At the PBE0 level, Ca3Cr2Si3O12 (Ia-3d) shows an isotropic shear modulus of 96.4 GPa, a polycrystalline Young's modulus E of 241 GPa, an isotropic transverse contraction ratio of 0.249, a single-crystal elastic constant C11 of 310 GPa, a single-crystal elastic constant C12 of 85.3 GPa and a single-crystal elastic constant C13 of 85.3 GPa. In experiments on it, the shear modulus is 92 GPa (uvarovite garnet), the C11 is 304 GPa (uvarovite, garnet, single crystal, 298 K) and the C12 is 91 GPa (uvarovite, garnet, single crystal, 298 K).